Calculated properties

| Formula | Space group | System | Theory | Remark | Result |
|---|---|---|---|---|---|
| amorphous ternary oxide containing indium and zinc in a mole ratio of 2 to 1 | - | In atom (bonded to 5 O; 2.19 Å from the defect) at an O vacancy (charge +2; the missing O was bonded to 2 In and 2 Zn; nearest metals Zn at 2.0 Å, In at 2.2 Å, Zn at 2.3 Å, In at 2.4 Å and In at 3.6 Å) | LAK on r2SCAN geometries | such values missed their lab check, which had only other elements; a learned potential made the glass; includes a lasting rearrangement of the glass | ¹¹⁵In nuclear quadrupole coupling constant (C_Q) 152 MHz |
| Ge-doped ZnO (P63mc, 2.08% of Zn sites substituted, 8.8×10²⁰ cm⁻³) | - | ordered doping, neutral 3m-symmetry centers, lattice parameters constrained to undoped r2SCAN values, excluding spin-orbit coupling | TASK on r2SCAN geometries | not checked against measurements | rms electron–impurity matrix element times supercell volume at momentum transfer 0.60 Å⁻¹, 1.05 eV from the band edge 130 eV Å³ |
| ZnInGaO4 | R3m | Ca(Ga), ordered cell, defect charge -1 | PBEsol (partly with r2SCAN force constants) + T-matrix | not checked against measurements; the defect's scattering is probably a little low; a charged defect's resonance can depend on the cell's size; the real, disordered material conducts heat much less well | lowest phonon resonance frequency (sharp or broad resonance) in the scattering phase shifts 2.3 THz |
| fluorinated monoclinic HfO2(-111), with 18.3 F per nm² | - | C atom (bonded to 2 O and C) of intact adsorbed CF3COOH, coverage 0.76 per nm² | PBEsol ΔSCF on r2SCAN+rVV10 geometries | its lab check passed, but had no case like this; the surface is metastable, as it has a lower form; a bond of the surface opens; less sure, as electrons probably drifted into a level that the hole pulls down | E_B(C 1s) (adsorbate-free surface E_vac = 0, calibrated to one experimental line) 296.43 eV |
| amorphous ternary oxide containing indium and zinc in a mole ratio of 1 to 5 | - | Zn atom (bonded to 4 O; 3.66 Å from the defect) at interstitial H (charge -1; as H on metal; nearest metals Zn at 1.6 Å, Zn at 1.7 Å, Zn at 2.9 Å, Zn at 3.2 Å and Zn at 3.2 Å) | HSE06 on r2SCAN geometries | such values missed their lab check; a learned potential made the glass; usually not the lowest form at this charge; includes a lasting rearrangement of the glass | ⁶⁷Zn quadrupolar coupling constant C_Q 16.9 MHz |
| gas-phase oxidative addition Cu(hfac) + CH3OH → CuH(CH3O)(hfac) | - | hfac: hexafluoroacetylacetonate | transition-state theory with Eckart tunneling on PW6B95-D3(BJ)//ωB97X-D3(BJ) | the same calculation in ωB97M-V missed its lab check on rates; in ωB97M-V at 300 °C it's limited by the product's own Gibbs energy, so only an upper bound; a species has a lower, rearranged form; may be far slower at low pressure | log10 of the high-pressure-limit rate constant (cm³ molecule⁻¹ s⁻¹) at 100 °C -32.4; log10 of the high-pressure-limit rate constant (cm³ molecule⁻¹ s⁻¹) at 200 °C -28.7; log10 of the high-pressure-limit rate constant (cm³ molecule⁻¹ s⁻¹) at 300 °C -26.2; log10 of the high-pressure-limit rate constant (cm³ molecule⁻¹ s⁻¹) at 400 °C -24.5 |
| ordered Mg0.5Zn0.5O | Pmc2_1 | Mn(Mg), alloy with ordered site occupancies | DD-RSH-CAM | less sure for a partly filled d or f shell; a charge may not be stable; the host's gap may be too wide; this method missed its lab check | charge-state transition level (+3/+2) referenced to the VBM 0.01 eV; charge-state transition level (+3/+2) under the CBM 5.72 eV |
| MgO(100) (bare) | - | band of the rock of CH3 bonded to N (the highest in wavenumber of 3 such; one mode per cell) at the reacting site after the step SiMe3(NMe2) → SiMe3* + NMe2*, 1.4 nm² per periodic cell | r2SCAN+rVV10 | not checked against measurements; the product may have lower forms | IR intensity per cell with the field normal to the surface 4.9 km/mol |
| HfZrO4 | Pc | Rh on Hf's site, polar orthorhombic phase, Hf and Zr in alternate (001) planes, charge -2, spin 1/2, about C1 symmetry, nucleus: Hf with 7 O at 2.07 to 2.24 Å, 3.55 Å from the atom with the most spin | DD-PBE0 on HSE06 geometries | - | ∫(ρ↑ − ρ↓) dV over the atom's Voronoi cell 0.000 electrons |
| ZnF2(110) surface | - | ligand transfer F* + SiBr4 → Br* + SiFBr3, which hands Br to a top Zn atom (originally bonded to 5 F), 1.65 nm² slab cell | r2SCAN+rVV10 | - | Bader charge on the reacting Zn atom in the transition state 1.46 e; Bader charge on the reacting F atom in the transition state -0.81 e; Bader charge on the reacting Si atom in the transition state 2.68 e; Bader charge on the reacting Br atom in the transition state -0.58 e |
| fluorinated β-Ga2O3(010), with 11.6 F per nm² | - | ligand transfer F* + NbCl5 → Cl* + NbFCl4, which hands Cl to a top Ga atom (originally bonded to 3 F and 2 O), 1.37 nm² cell | r2SCAN+rVV10 | not checked against measurements; the ligand ends on another atom; the surface is metastable, as it has a lower form | ΔE from the most strongly bound state found to the isolated products 2.11 eV |
| adsorbate-free θ-phase TaN(0001) with Ta as the top layer | - | ordered monolayer of the carboxylic acid C5H10O2 (R-COOH → RCOO* + ½ H2, R = butyl), 1-molecule cell, 4.48 molecules/nm² | BEEF-vdW on rev-vdW-DF2 geometries | this kind of calculation missed its lab check; such changes were mostly too negative; a carboxylate has bent over, and binds through its carbon too | ΔΦ -2.28 eV |